Calculated properties

DFT-r2SCAN run on BiGaSeO6 (space group P-31c) finished: magnitude of e²qQ/h at the Ga site = 12.3 MHz, highest nuclear quadrupole resonance frequency of gallium = 6.17 MHz, electric field gradient Vzz at Se = 1.20 ×10²¹ V/m², (Vxx − Vyy)/Vzz at the Se site = 0.00, electric field gradient Vzz at O = 14.2 ×10²¹ V/m², (Vxx − Vyy)/Vzz at the O site = 0.65
DFT-r2SCAN run on Ni6InAs (space group P4/mmm) finished: magnitude of e²qQ/h at the As site = 11.9 MHz, highest nuclear quadrupole resonance frequency of arsenic = 5.95 MHz
r²SCAN+rVV10 run on Sb3NS3 (space group P63/m) finished: magnitude of e²qQ/h at the N site = 2.65 MHz, highest nuclear quadrupole resonance frequency of nitrogen = 1.98 MHz, electric field gradient Vzz at S = -6.72 ×10²¹ V/m², (Vxx − Vyy)/Vzz at the S site = 0.57, magnitude of e²qQ/h at the S site = 11.3 MHz, highest nuclear quadrupole resonance frequency of sulfur = 5.93 MHz
DFT-r2SCAN run on CsZn2(BO3)Cl2 (space group R32) finished: magnitude of e²qQ/h at the Zn site = 3.35 MHz, highest nuclear quadrupole resonance frequency of zinc = 1.01 MHz, electric field gradient Vzz at B = 2.54 ×10²¹ V/m², (Vxx − Vyy)/Vzz at the B site = 0.00, magnitude of e²qQ/h at the B site = 2.50 MHz, highest nuclear quadrupole resonance frequency of boron = 1.25 MHz
r²SCAN+rVV10 run on Ca4Sb2S (space group I4/mmm) finished: magnitude of e²qQ/h at the S site = 7.27 MHz, highest nuclear quadrupole resonance frequency of sulfur = 3.63 MHz
DFT-r2SCAN run on Sc3AsS (space group Pnma) finished: magnitude of e²qQ/h at the S site = 4.36 MHz, highest nuclear quadrupole resonance frequency of sulfur = 2.18 MHz
DFT-r2SCAN run on Sr6Cr9O2S22 (space group R-3) finished: magnitude of e²qQ/h at the O site = 1.29 MHz, highest nuclear quadrupole resonance frequency of oxygen = 0.388 MHz
DFT-r2SCAN run on Pr5Ru3Al2 (space group I213) finished: magnitude of e²qQ/h at the Al site = 10.4 MHz, highest nuclear quadrupole resonance frequency of aluminum = 3.12 MHz
DFT-r2SCAN run on CaLaAu2 (space group P21/m) finished: magnitude of e²qQ/h at the La site = 33.6 MHz, highest nuclear quadrupole resonance frequency of lanthanum = 7.13 MHz
DFT-r2SCAN run on Ta3V3Rh2 (space group R32) finished: magnitude of e²qQ/h at the V site = 0.659 MHz, highest nuclear quadrupole resonance frequency of vanadium = 0.139 MHz, electric field gradient Vzz at Rh = 0.08 ×10²¹ V/m², (Vxx − Vyy)/Vzz at the Rh site = 0.00
DFT-r2SCAN run on Ba2Pd2Ga (space group Immm) finished: magnitude of e²qQ/h at the Pd site = 122 MHz, highest nuclear quadrupole resonance frequency of palladium = 33.1 MHz, electric field gradient Vzz at Ga = 4.19 ×10²¹ V/m², (Vxx − Vyy)/Vzz at the Ga site = 0.40, magnitude of e²qQ/h at the Ga site = 17.3 MHz, highest nuclear quadrupole resonance frequency of gallium = 8.89 MHz
DFT-r2SCAN run on Tm3Ni6Al2 (space group Im-3m) finished: magnitude of e²qQ/h at the Al site = 8.09 MHz, highest nuclear quadrupole resonance frequency of aluminum = 2.43 MHz